First-principles data

formula & space group & system & method & volume [Å³ per atom] \\
\hline
VTcO$_{4}$ & I4$_{1}$md, no. 109 & spin-paired calculation & r2SCAN+U & 10.1 \\
Ni$_{2}$O$_{3}$ (dinickel trioxide) & C2/m, no. 12 & - & r2SCAN+U & 10.1 \\
La$_{3}$B$_{2}$ & C2/m, no. 12 & - & r2SCAN meta-GGA & 24.7 \\
SrIrO$_{3}$ & Cmcm, no. 63 & - & r2SCAN meta-GGA & 12.3 \\
ScNbF7 & Fmmm & - & r2SCAN+rVV10 & 16.4 \\
Cr$_{2}$SnTe$_{5}$ & P2$_{1}$/m, no. 11 & - & r2SCAN+rVV10 & 29.0 \\
RbFeSiO$_{4}$ & P6$_{3}$, no. 173 & - & r2SCAN+U & 16.1 \\
Co$_{3}$Ni$_{4}$B$_{3}$ & P6$_{3}$mc, no. 186 & - & DFT (PBEsol) & 8.8 \\
BiNi$_{3}$O$_{6}$ & Pc, no. 7 & - & r2SCAN+U+rVV10 & 10.3 \\
Ba2CuO2(BO3) & C2/m & - & r2SCAN meta-GGA & 16.4 \\
CsMn$_{4}$AsS$_{3}$ & Cmcm, no. 63 & - & HSE06 hybrid DFT & 30.1 \\
SnMoO$_{5}$ & C2/c, no. 15 & - & r2SCAN+rVV10 & 15.7 \\
Hf$_{8}$N$_{7}$ & P$\bar{3}$m1, no. 164 & - & r2SCAN meta-GGA & 12.4 \\
FeNiAs & P4/nmm, no. 129 & - & DFT (PBEsol) & 12.2 \\
CoGaB & C2/m & - & r2SCAN meta-GGA & 11.0 \\
SrCa$_{4}$Si$_{2}$ & I4/mmm, no. 139 & - & r2SCAN meta-GGA & 34.3 \\